{"compound": "Mg5S4Te", "space_group": "I-4m2", "system": "+2.25% biaxial strain in the (001) plane", "method": "SevenNet-0 (machine-learned potential)", "strain energy per atom [meV/atom]": 3.755, "average in-plane stress (σ_xx + σ_yy)/2 (tensile > 0) [GPa]": 1.009}
{"compound": "Ba3SrC8", "space_group": "C2", "system": "+5.4% shear strain between [100] and [010]", "method": "r²SCAN", "strain energy per atom [meV/atom]": 5.815, "τ_shear [GPa]": 1.520}
{"compound": "ordered Zn0.5Cd0.5S0.5Se0.5", "space_group": "#8", "system": "biaxial ε_∥ = +0.5%, (001) plane", "method": "Stillinger-Weber (force field)", "strain energy per atom [meV/atom]": 0.459, "average in-plane stress (σ_xx + σ_yy)/2 (tensile > 0) [GPa]": 0.602}
{"compound": "ordered In0.75Ga0.25P0.75As0.25", "space_group": "#38", "system": "biaxial ε_∥ = +3%, (001) plane", "method": "PBEsol", "strain energy per atom [meV/atom]": 12.13, "average in-plane stress (σ_xx + σ_yy)/2 (tensile > 0) [GPa]": 2.545}
{"compound": "LiNbO3-type zinc tin trioxide", "space_group": "#161", "system": "biaxial ε_∥ = +2%, (11-20) plane", "method": "PBEsol", "strain energy per atom [meV/atom]": 7.657, "average in-plane stress (σ_xx + σ_yy)/2 (tensile > 0) [GPa]": 5.296}
{"compound": "Pb2SnS3", "space_group": "#71", "system": "under biaxial strain of +1.5% in the (010) plane, other dimensions fixed", "method": "BLYP", "strain energy per atom [meV/atom]": 4.507, "average in-plane stress (σ_xx + σ_yy)/2 (tensile > 0) [GPa]": 1.678}
{"compound": "Sr3PbO4", "space_group": "Amm2", "system": "+3% biaxial strain in the (100) plane", "method": "r2SCAN+rVV10+SOC", "strain energy per atom [meV/atom]": 15.56, "average in-plane stress (σ_xx + σ_yy)/2 (tensile > 0) [GPa]": 4.451}
{"compound": "Al3PAs2", "space_group": "Imm2", "system": "+3% biaxial strain in the (001) plane", "method": "GFN1-xTB (tight binding)", "strain energy per atom [meV/atom]": 9.562, "average in-plane stress (σ_xx + σ_yy)/2 (tensile > 0) [GPa]": 2.264}
{"compound": "ordered Mg0.5Hg0.5Se", "space_group": "#115", "system": "biaxial ε_∥ = +2.4%, (001) plane", "method": "WC", "strain energy per atom [meV/atom]": 3.596, "average in-plane stress (σ_xx + σ_yy)/2 (tensile > 0) [GPa]": 0.879}
{"compound": "ordered In0.2Ga0.8P", "space_group": "#160", "system": "+1% uniaxial deformation along [0001]", "method": "MACE-MPA-0 (machine-learned potential)", "strain energy per atom [meV/atom]": 0.836, "axial stress under uniaxial loading (tensile positive) [GPa]": 1.212}
{"compound": "ordered Ge0.125Si0.875", "space_group": "#115", "system": "under uniaxial strain of -4.5% in the [001] direction, other dimensions fixed", "method": "PBEsol", "strain energy per atom [meV/atom]": 19.68, "axial stress under uniaxial loading (tensile positive) [GPa]": -6.823}
{"compound": "MnPtNi4", "space_group": "#65", "system": "under uniaxial strain of +1.5% in the [100] direction, other dimensions fixed", "method": "SevenNet-l3i5 (machine-learned potential)", "strain energy per atom [meV/atom]": 2.116, "axial stress under uniaxial loading (tensile positive) [GPa]": 3.737}
{"compound": "BaTiO3 (barium metatitanate)", "space_group": "#38", "system": "strained +0.75% in shear between [001] and [010]", "method": "rigid-ion Morse (force field)", "remark": "doubtful", "strain energy per atom [meV/atom]": 0.108, "τ_shear [GPa]": 0.363}
{"compound": "TeS2 (tellurium disulfide)", "space_group": "#5", "system": "biaxial ε_∥ = +2.4%, (100) plane", "method": "r2SCAN+D4", "strain energy per atom [meV/atom]": 4.772, "average in-plane stress (σ_xx + σ_yy)/2 (tensile > 0) [GPa]": 1.183}
{"compound": "ordered Cd0.75Zn0.25O", "space_group": "#6", "system": "strained +5.4% in shear between [001] and [010]", "method": "SOGGA11", "strain energy per atom [meV/atom]": 2.116, "τ_shear [GPa]": 0.784}
{"compound": "L1₁-ordered PtCu", "system": "biaxial ε_∥ = +4.5%, (11-20) plane", "method": "PET-OMAD-S (machine-learned potential)", "strain energy per atom [meV/atom]": 56.28, "average in-plane stress (σ_xx + σ_yy)/2 (tensile > 0) [GPa]": 14.27}